Computed values

Cr8BC3 in P422, tetragonal | SevenNet-l3i5 (machine-learned potential) | transverse speed of sound in a polycrystal 4.412 km/s | elastic Debye temperature 702.3 K
WO3 in P4/nmm | GGA-PBEsol | transverse speed of sound in a polycrystal 3.806 km/s | elastic Debye temperature 524.2 K [observed: WO3 (phase not stated): Debye temperature 380 K (1 to 55 K, calorimetric, heat capacity)]
LaLuNi2Sn in Cmmm, orthorhombic | PET-OMat-S (machine-learned potential) | transverse speed of sound in a polycrystal 1.869 km/s | elastic Debye temperature 227.6 K
Mn10FeNiCo8 in I4/mmm, tetragonal | PET-OMat-S (machine-learned potential) | transverse speed of sound in a polycrystal 3.326 km/s | elastic Debye temperature 485.8 K
Ti4MoWP4 in P4/m | HSE | transverse speed of sound in a polycrystal 4.078 km/s | elastic Debye temperature 561.3 K
TaVGe in P-62m, hexagonal | GGA-PBEsol | transverse speed of sound in a polycrystal 2.865 km/s | elastic Debye temperature 386.3 K
Zr2Ru2IrRh3 in Fmmm, orthorhombic | MACE-MPA-0 (machine-learned potential) | transverse speed of sound in a polycrystal 2.911 km/s | elastic Debye temperature 386.6 K
ScZr4Co5 in P4/mmm | GGA-PBEsol | transverse speed of sound in a polycrystal 2.425 km/s | elastic Debye temperature 326.0 K
Ti6Nb3FeCo2 in Cmmm, orthorhombic | PET-OMat-S (machine-learned potential) | transverse speed of sound in a polycrystal 2.585 km/s | elastic Debye temperature 348.6 K
Ti6TlSnC2 in Fm-3m, cubic | MACE-MPA-0 (machine-learned potential) | transverse speed of sound in a polycrystal 3.311 km/s | elastic Debye temperature 443.7 K
SrCaNi4F12 in C2/m, monoclinic | CHGNet 0.3.0+D3(BJ) (machine-learned potential) | transverse speed of sound in a polycrystal 2.108 km/s | elastic Debye temperature 296.9 K
RhCo8 in I4/mmm, tetragonal | GGA-PBEsol | transverse speed of sound in a polycrystal 3.445 km/s | elastic Debye temperature 516.9 K